Calculated properties

Oxygen substituting for nitrogen (O_N) (next to 4 Nb, 1 Ti and 1 Zr) in tetragonal zirconium titanium niobium nitride (Zr2TiNbN4) [P4mm] (1 of 16 replaced) was studied in PBEsol+DMFT, where its maximum dynamically screened moment of a d shell in the paramagnetic state equals 0.167 μ_B and its maximum short-time (τ = 0) d-shell moment equals 1.607 μ_B.